First-principles data

1. ScAgTe2 [P-3m1]: PET-MAD-S 1.6+D3(BJ) (machine-learned potential) Voigt–Reuss–Hill shear modulus 13.16 GPa, Young's modulus (Voigt–Reuss–Hill average) 36.72 GPa, elastic stiffness coefficient c11 84.73 GPa, elastic stiffness coefficient c12 48.58 GPa, elastic stiffness coefficient c13 47.09 GPa, elastic stiffness coefficient c33 73.81 GPa
2. Zr4PdPt3Ge4 [Pm]: MACE-MPA-0 (machine-learned potential) Voigt–Reuss–Hill shear modulus 79.26 GPa, Young's modulus (Voigt–Reuss–Hill average) 205.6 GPa, highest Γ-point phonon frequency of the simulation cell 232.5 cm⁻¹, ΔE_mix vs. Pnma ZrPtGe and Pnma ZrPdGe -2.454 meV per atom, Voigt-Reuss-Hill Poisson ratio ν_VRH 0.297, aggregate compressional wave velocity VP 5.056 km/s
3. YAgSn2S4 [P2/m]: BEEF-vdW Voigt–Reuss–Hill shear modulus 24.23 GPa, Young's modulus (Voigt–Reuss–Hill average) 63.70 GPa, Voigt-Reuss-Hill Poisson ratio ν_VRH 0.314, aggregate compressional wave velocity VP 4.291 km/s, aggregate shear-wave velocity VS 2.232 km/s, elastic Debye temperature θD 257.8 K
4. Hf6ZrTi2 [P6/mmm]: MACE-MPA-0 (machine-learned potential) Voigt–Reuss–Hill shear modulus 60.53 GPa, Young's modulus (Voigt–Reuss–Hill average) 156.3 GPa, elastic stiffness coefficient c11 215.6 GPa, elastic stiffness coefficient c12 92.77 GPa, elastic stiffness coefficient c13 75.29 GPa, elastic stiffness coefficient c33 206.1 GPa
5. ordered Cd0.2Hg0.4Zn0.4Te [C2]: DFT-PBEsol Voigt–Reuss–Hill shear modulus 17.55 GPa, Young's modulus (Voigt–Reuss–Hill average) 46.58 GPa, Voigt-Reuss-Hill Poisson ratio ν_VRH 0.327, aggregate compressional wave velocity VP 3.182 km/s, aggregate shear-wave velocity VS 1.613 km/s
6. InAl4As2Sb3 [R3m]: SevenNet-0 (machine-learned potential) Voigt–Reuss–Hill shear modulus 18.10 GPa, Young's modulus (Voigt–Reuss–Hill average) 48.44 GPa, elastic stiffness coefficient c11 73.04 GPa, elastic stiffness coefficient c12 35.56 GPa, elastic stiffness coefficient c13 36.35 GPa, elastic stiffness coefficient c33 88.84 GPa
7. CaP4 [P21/c]: PET-OMAD-S+D3(BJ) (machine-learned potential) Voigt–Reuss–Hill shear modulus 21.74 GPa, Young's modulus (Voigt–Reuss–Hill average) 57.42 GPa, Voigt-Reuss-Hill Poisson ratio ν_VRH 0.321, aggregate compressional wave velocity VP 5.702 km/s, aggregate shear-wave velocity VS 2.931 km/s, elastic Debye temperature θD 351.4 K
8. Fr2TlRhF6 [Fm-3m]: PET-MAD-S 1.6 (machine-learned potential) Voigt–Reuss–Hill shear modulus 18.87 GPa, Young's modulus (Voigt–Reuss–Hill average) 49.00 GPa, elastic stiffness coefficient c11 87.79 GPa, elastic stiffness coefficient c12 16.79 GPa, elastic stiffness coefficient c44 12.01 GPa, Voigt-Reuss-Hill Poisson ratio ν_VRH 0.298
9. Nb4Pd3Pt9 [Cm]: PET-OMat-S (machine-learned potential) Voigt–Reuss–Hill shear modulus 89.67 GPa, Young's modulus (Voigt–Reuss–Hill average) 238.3 GPa, highest Γ-point phonon frequency of the simulation cell 200.8 cm⁻¹, ΔE_mix vs. Pmmn NbPt3 and Pmmn NbPd3 -13.56 meV per atom, Voigt-Reuss-Hill Poisson ratio ν_VRH 0.329, aggregate compressional wave velocity VP 4.688 km/s
10. SrZnOTe [P63mc]: SevenNet-0 (machine-learned potential) Voigt–Reuss–Hill shear modulus 19.34 GPa, Young's modulus (Voigt–Reuss–Hill average) 51.12 GPa, elastic stiffness coefficient c11 74.92 GPa, elastic stiffness coefficient c12 38.84 GPa, elastic stiffness coefficient c13 32.88 GPa, elastic stiffness coefficient c33 71.16 GPa
11. NiSiSe [Pca21]: DFT-PBEsol Voigt–Reuss–Hill shear modulus 78.02 GPa, Young's modulus (Voigt–Reuss–Hill average) 195.5 GPa, Voigt-Reuss-Hill Poisson ratio ν_VRH 0.253, aggregate compressional wave velocity VP 6.198 km/s, aggregate shear-wave velocity VS 3.565 km/s, elastic Debye temperature θD 478.5 K
12. Fe6CoPd3Ni2 [P4mm]: PET-OMat-S (machine-learned potential) Voigt–Reuss–Hill shear modulus 69.57 GPa, Young's modulus (Voigt–Reuss–Hill average) 171.6 GPa, elastic stiffness coefficient c11 212.1 GPa, elastic stiffness coefficient c12 6.22 GPa, elastic stiffness coefficient c13 90.36 GPa, elastic stiffness coefficient c33 180.4 GPa